Computed values

When B-Ta₂O₅(0 0 1) surface (5.4 Å thin film) is calculated with r2SCAN, the electron affinity is 4.7 eV. In the lab, Ta2O5 (phase not stated) shows an electron affinity of 3.3 eV. We ran WC on Sr₃Ca₄(1 0 1) surface (I4/mmm) (9.0 Å thin film) and found that its density of electronic states g(E) within roughly 0.2 eV on either side of the Fermi level is 1.057 states/eV per atom. We ran HSEsol+SOC on Zr₃Rh₂AuAl₃ (P-62m) and found that its density of electronic states g(E) within roughly 0.4 eV on either side of the Fermi level is 0.261 states/eV per atom. When a substitutional Hf impurity at the Y site in YAG (Y₃Al₅O₁₂) (1 of 12 replaced) is calculated with PBEsol (remark: doubtful: the moment doesn't fit the electron count, so bands are partly filled on this k-mesh), the net spin magnetic moment per cell is 0.890 μB and the largest atomic spin magnetic moment is 0.252 μB. When a substitutional Sc impurity at the W site (5-fold site) in α-La₂W₂O₉ (1 of 4 replaced) is calculated with HSE06, the cell parameter a is 7.027 angstrom, the b-axis length is 7.550 angstrom, the c is 7.384 angstrom, the average distance from the dopant site to its 5 nearest neighbors is 2.030 angstrom and the change in average atomic volume is 2.094 %. We ran r2SCAN on a substitutional Zr impurity at the Ca site in scheelite-type CaMoO₄ (I4₁/a) (1 of 4 replaced) and found that its net spin magnetic moment per cell is 2 μB. We ran r2SCAN+D4 on the (11-20) surface of GaAl3BAs5 (R3m) (3.9 Å film) and found that its calculated Eg (direct) is 2.032 eV. We ran PET-MAD-S 1.6+D3(BJ) (machine-learned potential) on ZrSe2I2 (C2/m) and found that its volume per atom is 32 Å3/atom.